Calculated properties

Calculations on the nearest metal to an H on metal at an O vacancy holding one H (charge -1; with two electrons trapped on metals) in amorphous In-Ga-Zn oxide (In:Ga:Zn = 4:2:3) with r2SCAN ΔSCF (remark: not checked against measurements; a learned potential made the glass; most sites may ionize in a larger cell; most sites are probably less stable than at charge +1) yield a 1σ of the Zn 2p CLS (N = 8 sites with Zn as that atom) of 0.18 eV. Calculations on the metal atom (of those within 4 Å) whose 1s level changes most at an O vacancy (charge +2) in amorphous In-Ga-Zn-O (In:Ga:Zn = 2:1:1) with r2SCAN ΔSCF (remark: not checked against measurements; a learned potential made the glass; some sites aren't minima in HSE06; most sites include a lasting rearrangement of the glass) yield a 1σ of the Zn 2p CLS (N = 12 sites with Zn as that atom) of 0.28 eV. With LAK ΔSCF on r2SCAN geometries, we obtain for the nearest metal to an H on metal at an O vacancy holding one H (charge -1; with two electrons trapped on metals) in amorphous In-Zn oxide (In:Zn = 1:2) (remark: not checked against measurements; a learned potential made the glass; most sites may ionize in a larger cell; some sites include a lasting rearrangement of the glass; most sites are probably less stable than at charge +1) a 1σ of the Zn 2p CLS (N = 23 sites with Zn as that atom) of 0.19 eV.